NbRh5 in Cmmm, orthorhombic (under biaxial strain of +2.4% in the (001) plane) was studied in GGA-PBEsol (remark: without LO-TO splitting), where its ω_max(Γ) equals 235 cm^-1.

Within r²SCAN, Fe2O6Sr in P-31m, trigonal (at the lattice parameters of SrRu2O6) (remark: without LO-TO splitting) is found to have an ω_max(Γ) of 640 cm^-1.

La2PtCu in Amm2 (-1.2% biaxial strain in the (100) plane) was studied in HSE (remark: without LO-TO splitting), where its ω_max(Γ) equals 138 cm^-1.

Within MACE-MPA-0 (machine-learned potential), InKMg2S4 in I-42m, tetragonal (remark: without LO-TO splitting) is found to have an ω_max(Γ) of 306 cm^-1.

Cd2HgTe3 in Pmn21, orthorhombic was studied in GGA-PBEsol (remark: without LO-TO splitting), where its ω_max(Γ) equals 152 cm^-1.

Within GGA-PBEsol, Ge2HfO8Sn in Imm2, orthorhombic (remark: without LO-TO splitting) is found to have an ω_max(Γ) of 820 cm^-1.

F5PdRb2 in P4/mmm, tetragonal was studied in PET-MAD-S 1.6 (machine-learned potential) (remark: without LO-TO splitting), where its ω_max(Γ) equals 530 cm^-1.

In2GaPSb2 in P-4m2 was studied in SOGGA11 (remark: without LO-TO splitting), where its ω_max(Γ) equals 283 cm^-1.